First-principles data

Q: What does r2SCAN give for a neutral Te vacancy defect (site 2 of 4) in Hg₃Cd₃S₂Te₄ (No. 6) (24-atom cell)?
A: The mean radial shift ⟨Δr⟩ of the defect's first neighbours (negative if inward) is -0.127 Å and the maximum atomic displacement in the host lattice is 1.274 Å.

Task: estimate the r2SCAN result for a neutral Mg antisite on the Ru site in SnRuMg₂ (No. 194) (32-atom cell).
Answer: mean radial shift ⟨Δr⟩ of the defect's first neighbours (negative if inward) 0.107 Å and maximum atomic displacement in the host lattice 0.110 Å

Q: What does r2SCAN give for a neutral Sb antisite on the Sc site (11-fold site) in IrSc₆Sb₂ (No. 157) (27-atom cell)?
A: The mean radial shift ⟨Δr⟩ of the defect's first neighbours (negative if inward) is 0.026 Å and the maximum atomic displacement in the host lattice is 0.435 Å.

Q: What does r2SCAN give for a neutral Mo-on-Ru antisite in Mo3Ru (Pm-3n) (32-atom cell)?
A: The mean radial shift ⟨Δr⟩ of the defect's first neighbours (negative if inward) is 0.010 Å and the maximum atomic displacement in the host lattice is 0.011 Å.

Q: What does r2SCAN give for a neutral B-on-Co antisite (4-fold site) in Co5B2Si (Fmmm) (32-atom cell)?
A: The mean radial shift ⟨Δr⟩ of the defect's first neighbours (negative if inward) is 0.010 Å and the maximum atomic displacement in the host lattice is 0.194 Å.

Task: estimate the r2SCAN result for a neutral Ti-on-Pd antisite in Ti2PdN (R-3m) (28-atom cell).
Answer: mean radial shift ⟨Δr⟩ of the defect's first neighbours (negative if inward) -0.008 Å and maximum atomic displacement in the host lattice 0.080 Å

Q: What does r2SCAN give for a neutral F vacancy defect in CrCaF₆ (No. 148) (32-atom cell)?
A: The mean radial shift ⟨Δr⟩ of the defect's first neighbours (negative if inward) is 0.029 Å and the maximum atomic displacement in the host lattice is 0.481 Å.

Task: estimate the PBEsol result for a neutral Ir vacancy defect in Ir₃Mn (No. 221) (32-atom cell).
Answer: mean radial shift ⟨Δr⟩ of the defect's first neighbours (negative if inward) -0.021 Å and maximum atomic displacement in the host lattice 0.022 Å